Computed values

## (100) MnCu7 surface (Fm-3m), outermost layer MnCu3, subsurface 4 Cu
r²SCAN results
electron work function: 4.2 eV

## (001) NiPt2 surface (I4/mmm), outermost layer Pt, subsurface Ni
r²SCAN results
electron work function: 5.5 eV

## Ni3Pb2S2 (R-3m), (10-11) surface, ending in half a plane of NiPb over S
r²SCAN results
electron work function: 4.4 eV

## (01-12) Sc4PdPt2 surface (R-3m), outermost layer 2 Sc, subsurface 2 Pt
r²SCAN results
electron work function: 2.8 eV

## (001) Ru4Al13 surface (C2/m), outermost layer a half-occupied layer of Al, subsurface Al
r²SCAN results
electron work function: 4.3 eV

## (10-10) LaYPt2Ga2 surface (P-3m1), outermost layer LaY, subsurface PtGa
r²SCAN results
electron work function: 2.7 eV

## (101) D023 ZrAl3 surface, outermost layer Al, subsurface Al, Al and Zr
r²SCAN results
electron work function: 4.7 eV
experiment: ZrAl3 (phase not stated): work function 3.31 eV (1400 K, approximate)

## La2RhAu (Amm2), (100) surface, ending in LaAu over LaRh
r²SCAN results
electron work function: 3.2 eV

## (021) Eu2SiN3 surface (Cmce), outermost layer EuSiN2, subsurface Eu
r²SCAN results
electron work function: 2.4 eV

## SmCu2In (Fm-3m), (111) surface, ending in Cu over In
r²SCAN results
electron work function: 4.0 eV

## (110) Sc5Al surface (Cmmm), outermost layer Sc, subsurface Sc and Al
r²SCAN results
electron work function: 2.9 eV

## (100) Nb2MoRh surface (P4/mmm), outermost layer a half-occupied layer of Nb, subsurface MoRh
r²SCAN results
electron work function: 3.8 eV

## FeCoSn4 (I422), (101) surface, ending in half a plane of Sn over Fe
r²SCAN results
electron work function: 4.2 eV

## Cu2HgSnSeS3 (Cm), (11-1) surface, ending in Hg over S
r²SCAN results
electron work function: 5.5 eV

## Mg4Rh7P6 (Im-3m), (100) surface, ending in Mg4Rh2 over P
r²SCAN results
electron work function: 4.2 eV

## CoGa5 (I4/mcm), (110) surface, ending in Ga over CoGa
r²SCAN results
electron work function: 4.2 eV

## Li4Nd3Ge4 (Immm), (001) surface, ending in 2 Li over Ge
r²SCAN results
electron work function: 3.3 eV

## UCu2Si2 (I4/mmm), (101) surface, ending in half a plane of U over Cu
r²SCAN results
electron work function: 3.1 eV

## InTe (Pm-3m), (111) surface, ending in half a plane of Te over In
r²SCAN+rVV10 results
electron work function: 4.9 eV

## Zr5Pb3S (P63/mcm), (0001) surface, ending in Zr (out of Zr2S) over Zr3Pb3
r²SCAN results
electron work function: 3.3 eV

## (001) Fe4AlSi3 surface (P4/mmm), outermost layer AlSi, subsurface 2 Fe
r²SCAN results
electron work function: 4.2 eV

## MoCoP (Pnma), (001) surface, ending in Mo over P
r²SCAN results
electron work function: 4.2 eV

## (201) CaPtSi surface (P2_13), outermost layer Pt, subsurface Pt and Si
r²SCAN results
electron work function: 3.8 eV

## (110) Sr3Ir4Sn4 surface (I-43m), outermost layer Ir, subsurface Sn
r²SCAN results
electron work function: 3.8 eV

## (100) PaN surface (Fm-3m), outermost layer PaN, subsurface PaN
r²SCAN results
electron work function: 2.4 eV

## (100) Pt2B surface (Pnnm), outermost layer a half-occupied layer of B, subsurface 2 Pt
r²SCAN results
electron work function: 5.5 eV

## (10-12) MnCoGe surface (P3m1), outermost layer Ge, subsurface Co and 2 Mn
r²SCAN results
electron work function: 4.4 eV

## (110) Ti3Cu4 surface (I4/mmm), outermost layer Ti3Cu4, subsurface Ti3Cu4
r²SCAN results
electron work function: 4.5 eV

## (110) LaRuBN surface (P4/nmm), outermost layer a half-occupied layer of LaBN, subsurface Ru
r²SCAN results
electron work function: 2.9 eV

## (001) Sr4Zn3Al surface (Pmm2), outermost layer Sr, subsurface Zn and Al
r²SCAN results
electron work function: 2.2 eV

## (010) orthorhombic FeB4 surface, outermost layer a half-occupied layer of Fe, subsurface B
r²SCAN results
electron work function: 4.7 eV

## (001) Ti2MoSn surface (P4/mmm), outermost layer Sn, subsurface Ti
r²SCAN results
electron work function: 4.5 eV